DFT results

Task: estimate the ωB97M-V/SMD//B3LYP-D4 with no outer waters result for [Ru(C10H8N2)(H2O)4]³⁺ in aqueous solution (octahedral, doublet, ligand bound by 2 ring N; ligand, in any protonation state: 2,2′-bipyridine).
Answer: lowest Wiberg bond order from Ru to the ligand's ring N 0.51, highest Wiberg bond order from Ru to the ligand's ring N 0.53, smallest Ru–O(water) Wiberg bond index (WBI) 0.27 and largest Ru–water Wiberg bond order 0.41

Q: What does HSE give for O vacancy in the vicinity of the a-InGaZnO4/a-HfO2 interface (distance to interface 1 = 0.7 Å, in a-InGaZnO4, nearest neighbors 1 × Hf, 1 × In, 1 × Zn) (remark: one site in one model; a metastable level; the glass itself may hold the carrier; a nearby site is lower; a lower state of another sort isn't counted; this method missed its lab check)?
A: The E(+1/0) − EV, with EV of amorphous InGaZnO4 is 2.15 eV, the (+1/0) charge transition level below the CBM of amorphous InGaZnO4 is 0.47 eV, the E(+1/0) − EV, with EV of amorphous HfO2 is 1.89 eV and the (+1/0) charge transition level below the CBM of amorphous HfO2 is 3.66 eV.

Q: What does r2SCAN+rVV10 give for the band of the O-H stretch of hydrogen-bonded OH bonded to Si (one mode per cell) at the reacting site after the step O-H* + HfCl4 → O-HfCl3* + HCl on amorphous SiO2 with 4.1 OH per nm² (1.5 nm² cell) (remark: such values missed their lab check in r2SCAN+rVV10; one small patch, and a learned potential made the glass; the product may have lower forms; rough for a hydrogen-bonded group)?
A: The anharmonic wavenumber estimated from a Morse potential is 3294 1/cm.

Task: estimate the LAK on r2SCAN geometries result for an O atom (bonded to 3 Ga; to 1 In and 3 Ga without the defect; 3.55 Å from the defect) at an O vacancy (charge +2; the missing O was bonded to 1 In and 2 Ga; nearest metals Ga at 1.7 Å, Ga at 1.9 Å, In at 2.2 Å, In at 3.2 Å and Ga at 3.5 Å) in amorphous indium gallium oxide with an atomic In:Ga ratio of 1:2 (remark: such values missed their lab check; a learned potential made the glass).
Answer: ¹⁷O quadrupolar coupling constant C_Q 4.64 MHz

Task: estimate the rev-vdW-DF2 result for Ti_Ni in NiAl(110) (Al/Ni-terminated, site depth 4.2 Å) (remark: this method missed its lab check on pure metals).
Answer: substitution energy of Ti for Ni relative to solid Ti and ferromagnetic bulk Ni 1.62 eV

Q: What does r2SCAN+rVV10 give for the reaction Si-CH3 + CH3OH → Si-OCH3 + CH4 of one molecule with one Si-CH3 bond in hydrogenated amorphous silicon carbonitride (SiCN:H) with 39% H (modelled as Si36N22C28H54) (at one 1.87 Å bond picked for a low transition state, with the attacked Si bonded to 2 N and 2 C, and the leaving C to 3 H and 1 Si at angles of 109°, 110° and 114° to the bond) (remark: the glass is a bond-switching model)?
A: The zero-point energy correction to the pre-reaction complex energy (relative to the free gas and the empty glass) is 0.07 eV, the ΔZPE‡ relative to the separated gas molecule and glass host is -0.04 eV and the ZPE-corrected minus uncorrected reaction energy (relative to the free gas and the empty glass, by-product released to the gas phase) is -0.01 eV.

Q: What does GGA-PBEsol give for an isolated Sn atom on TiN(111) precovered with 1 ML of NH at the next-layer N positions (prior to any reaction with the substrate) (remark: the same calculation in r2SCAN+rVV10 missed its lab check; the program warned about an electronic state; an idealized termination)?
A: The E_bind vs. free atom (> 0 if bound) is 2.85 eV.

Q: What does transition-state theory on r2SCAN+rVV10 give for the reaction O-[C4H12NSi]* + HfCp2Me2 → O-Hf(C5H5)2Me* + [C4H12NSi]Me (HfCp2Me2 = bis(cyclopentadienyl)dimethylhafnium) at a full inhibitor layer of bis(dimethylamino)dimethylsilane (bound by SiMe2(NMe2)2 + H* → SiC4H12N* + C2H7N; 1.7 per nm²) on amorphous HfO2 with 6.7 OH per nm² (1.19 nm² cell, gas at 10 Pa) (remark: not checked against measurements; a higher saddle may lie on the way; from a constrained structure, not a true saddle; one patch of a glass that a learned potential made; with estimated vibrations)?
A: The base-10 logarithm of the per-site net rate in s⁻¹ at 150 °C, assuming no competing reactions is -36.3, the base-10 logarithm of the per-site net rate in s⁻¹ at 250 °C, assuming no competing reactions is -29.9 and the base-10 logarithm of the per-site net rate in s⁻¹ at 350 °C, assuming no competing reactions is -25.5.

Q: What does PBEsol on r2SCAN geometries give for the mean line of the regular Hf atoms 3 to 5.5 Å from the metal in the amorphous HfO2 in a stack of HfO2 (amorphous) contacted on both sides by TaN(001) (remark: one small model of the interface; the frozen core made Hf's shifts 21% too large in test molecules)?
A: The site-to-site standard deviation of the initial-state Hf 4f binding energy shift is 0.42 eV.

Q: What does scalar-relativistic r2SCAN give for a two-atom system of uncharged Li and Cs in free space (lowest electronic state found, positive when Cs carries the partial positive charge)?
A: The dipole moment at a separation of 0.8 Å is 1.13 D, the dipole moment at a separation of 0.9 Å is 2.06 D, the dipole moment at a separation of 1 Å is 2.70 D, the dipole moment at a separation of 1.1 Å is 3.23 D, the dipole moment at a separation of 1.2 Å is 3.74 D and the dipole moment at a separation of 1.3 Å is 4.18 D.

Q: What does optB88-vdW//rev-vdW-DF2 give for HCN(a) → CN(a) + H(a) on the Al-terminated (110) face of Al3Ta (remark: not checked against measurements)?
A: The ΔrE for separately adsorbed species is 0.43 eV.

Task: estimate the rev-vdW-DF2//PBE0-D3(BJ) result for the gas-phase reaction Sc(acac)3 → Sc(CH3C(O)CHCO)(acac)2 + CH3 (acac: acetylacetonate) (remark: not checked against measurements).
Answer: reaction enthalpy at 298 K 373.2 kJ mol⁻¹

Q: What does rev-vdW-DF2 give for the reaction SiH2Cl* → SiH2* + Cl* on Mo(111) (remark: not checked against measurements)?
A: The ΔrE for separately adsorbed species is -0.74 eV.

Task: estimate the r2SCAN with HSE06 band edges result for a substitutional Mo impurity at the Si site (Mo_{Si}) in 3C-CSi.
Answer: zero-phonon energy for electron capture at a centre of charge +2 1.34 eV, reorganisation energy λ for electron capture by a centre of charge +2 0.33 eV, average phonon energy for electron capture in charge state +2 96 meV, Huang–Rhys factor S (lower bound, electron capture, q = +2) 3.4, classical energy barrier to non-radiative electron capture by the defect in charge state +2 0.79 eV and free-to-bound emission linewidth at 300 K (electron capture in charge state +2) 0.43 eV

Q: What does LAK on r2SCAN geometries give for an In atom (neighbours O at 2.04, 2.11, 2.13 and 2.13 Å; H at 1.86 Å; nearest metal In at 3.27 Å; 1.86 Å from the defect) at interstitial H (charge 0; as H on metal; nearest metals In at 1.9 Å, Ga at 2.5 Å, In at 3.0 Å, Zn at 3.2 Å and In at 3.3 Å) in amorphous In-Ga-Zn oxide (In:Ga:Zn = 2:1:1) (remark: a learned potential made the glass; the structure isn't a minimum in HSE06; this form is never the stable one in HSE06)?
A: The s-channel spin population in the atom's projector augmented-wave sphere is -0.018 electrons, the p component of the local spin magnetization in the PAW sphere is -0.002 electrons and the l = 2 spin population in the atom's PAW augmentation sphere is 0.035 electrons.

Task: estimate the optB86b-vdW result for a 5-layer stack of WSe2 in AbA CaC AbA BcB CbC stacking (site order: bottom to top, uppercase = anion) (remark: not checked against measurements).
Answer: unit-cell parameter frozen at the single-layer value 3.297 Å, interlayer binding energy per unit area per interface 24.98 meV Å⁻², ΔV (top vacuum − bottom vacuum) -51.0 mV and vertical 2D polarization (up is positive) -0.452 pC/m

Q: What does r2SCAN ΔSCF on r2SCAN+rVV10 geometries give for a C atom (in CO; bonded to O, and to N and Si of the surface) of reacted CO (inserted into a surface Si-N bond) on amorphous Si3N4 with 4.3 NH2 and 4.3 NH per nm² (coverage 0.86 per nm²) (remark: its lab check passed, but had no case like this; one small patch, and a learned potential made the glass; the surface is metastable, as it has a lower form; other products may be lower; less sure, as electrons probably drifted into a level that the hole pulls down)?
A: The EB(C 1s) (adsorbate-free surface E_vac = 0, calibrated to one experimental line) is 290.54 eV.

Q: What does HSE06 on r2SCAN geometries give for an In atom (bonded to 6 O; 2.66 Å from the defect) at interstitial H (charge -1; as a hydroxyl; nearest metals In at 2.6 Å, In at 2.7 Å, In at 2.7 Å, In at 2.8 Å and In at 2.9 Å) in In2O3 (amorphous) (remark: such values missed their lab check, which had only other elements; a learned potential made the glass; it may ionize in a larger cell; metals trap two of the electrons, and in HSE06 such forms are almost never as stable as charge +1)?
A: The ¹¹⁵In nuclear quadrupole coupling constant (C_Q) is 230 MHz.

Task: estimate the r2SCAN+rVV10 result for one HF molecule in organosilicate glass (SiCOH) with one methyl group to three Si (modelled as Si30C10O55H30) (at one cell's lowest site, centred 2.45 Å from the nearest atom of the undisturbed glass, closest contact H to O 1.64 Å) (remark: not checked against measurements; the glass is a bond-switching model).
Answer: binding energy of the dissolved species in the host (free gas as zero, negative if bound) -0.51 eV and zero-point energy (ZPE) contribution to the energy of solution 0.07 eV

Task: estimate the PBEsol on r2SCAN+rVV10 geometries result for perovskite SrTiO3:Zr (1 Zr_Ti per 4 f.u.) (epitaxial (110) film, 0% in-plane biaxial strain, P1 symmetry, axes apc ≤ bpc) (remark: this method missed its lab check; for one orientation of the dopants).
Answer: optical dielectric constant ε_opt (E ∥ a) 5.60, electronic dielectric constant ε∞ along b 5.60 and optical-frequency dielectric constant for E ∥ c 5.56

Q: What does ωB97M-V/SMD//B3LYP-D4 give for the second transition state in the aqueous cleavage of the Ge-Si bond of Ge(SiH3)(OH)2-SiH3 (a cluster model of SiGe) by HF with acetic acid (3 further explicit waters, etchant at 1 mol/L, its parts already together, associative path; at this point: Ge-Si breaks and H transfer)?
A: The Wiberg bond index of the Ge–Si bond to the leaving group is 0.10, the intrinsic atomic orbital (IAO) charge on the Ge center is 1.33 e and the leaving Si atom charge (IAO) is -0.19 e.

Q: What does HSE give for a C atom (bonded to 1 H at 1.12 Å and 3 Si at 1.91 to 1.96 Å; bonded to the added H; 0.5 Å into the 4H-SiC from the interface at the C face (000-1) of 4H-SiC) at interstitial H (charge +1; at the interface at the C face (000-1) of 4H-SiC) in a stack of 4H-SiC slab with SiO2-covered polar surfaces (remark: one small model of the interface)?
A: The carbon partial atomic charge (IAO scheme, ground state) is -1.01 e.

Task: estimate the r²SCAN result for an O atom (bonded to 1 Ga and 3 Zn; 3.98 Å from the defect) at interstitial H (charge -1; as a hydroxyl; nearest metals Zn at 2.4 Å, Ga at 2.4 Å, Zn at 2.4 Å, Zn at 2.7 Å and Zn at 2.7 Å) in amorphous gallium zinc oxide with an atomic Ga:Zn ratio of 1:2 (remark: such values missed their lab check; a learned potential made the glass; metals trap two of the electrons, and in HSE06 such forms are almost never as stable as charge +1).
Answer: ¹⁷O quadrupolar coupling constant C_Q -2.67 MHz and electric-field-gradient (EFG) asymmetry η 0.44

Task: estimate the DD-PBE0 on HSE06 geometries result for a substitutional Cr impurity at the Ga site (Cr_{Ga}) in GaInO4Zn (space group P2/m) (Ga and Zn ordered in rows, charge 0, spin 3/2, about Cs symmetry, nucleus: Cr with 5 O at 1.90 to 2.04 Å, part of the defect and with the most spin).
Answer: Voronoi spin population of the atom 2.814 electrons

Task: estimate the PBEsol + non-self-consistent spin-orbit coupling on rescaled r2SCAN geometries result for a free-standing wire, 0.46 nm across and running along [100], of Ag (space group Fm-3m) (4 atoms per unit cell).
Answer: DOS at EF 0.604 states/(eV atom)

Q: What does PBE0-D3(BJ) give for the gas-phase reaction Mo(NEtMe)6 → MoH(NEtMe)5 + MeN=CHMe (remark: not checked against measurements)?
A: The reaction enthalpy at 298 K is 117.1 kJ mol⁻¹ and the ΔS_rxn at 298 K and 1 bar is 223 J/(mol K).

Task: estimate the r²SCAN result for interstitial Zr diffusion in zincblende Si0.5Ge0.5 (an ordered alloy, path: the lowest for long-range travel, charge 0) (remark: a doubtful electronic state; not checked against measurements).
Answer: migration barrier at a hydrostatic volumetric strain of -1.5% 2.166 eV, migration barrier at a hydrostatic volumetric strain of +1.5% 1.982 eV, activation energy for migration in the most favorable orientation, (001) biaxial strain of -2% 2.136 eV, activation energy for migration in the most favorable orientation, (001) biaxial strain of +2% 1.837 eV, migration energy at -1% strain under uniaxial stress along [110], most favorable orientation 2.036 eV and migration energy at +1% strain under uniaxial stress along [110], most favorable orientation 1.962 eV

Q: What does optB88-vdW//PBE0-D3(BJ) give for the gas-phase reaction TiF4 → TiF3 + F?
A: The reaction enthalpy at 298 K is 600.7 kJ mol⁻¹.

Q: What does LAK + defect scattering theory give for Cl substituting for Al in an off-center position in Al3Ni (space group Pnma) (Al 8d site) (remark: not checked against measurements)?
A: The direction-averaged residual resistivity per atomic percent in the dilute limit is 38.5 μΩ cm per at.%.

Q: What does one-shot HSE06 on r2SCAN+rVV10 orbitals and geometries give for free-standing TiO2 in the rutile structure (P42/mnm, (001) slab, thickness = 10 cation layers) (2×2 supercell, 4 NH3 adsorbed on each surface per 84 Å² cell) (remark: not checked against measurements)?
A: The surface energy γ (mean of both faces, relative to the crystal and free NH3 at 0 K) is 0.57 J m⁻² and the adsorption energy per NH3 relative to the bare film (negative if favorable) is -0.974 eV.

Task: estimate the CCSD(T)//PBE0-D3(BJ) result for the gas-phase reaction SnH3(NiPr2) → SnH4 + iPrN=CMe2 (remark: not checked against measurements).
Answer: ΔH‡ (298 K), one step 242.5 kJ mol⁻¹

Task: estimate the PBEsol ΔSCF on r2SCAN+rVV10 geometries result for a C atom (in C2H4; bonded to 2 H and C, and to Si of the surface; one of 2 alike) of reacted C2H4 (inserted into a surface Si-Si bond) on Si(100)-(2×1), with one Cl on each dimer atom (coverage 0.85 per nm²) (remark: not checked against measurements; other products may be lower).
Answer: C 1s BE shift (reference: C attached to C and 2 H in C2H4 vapor) -1.41 eV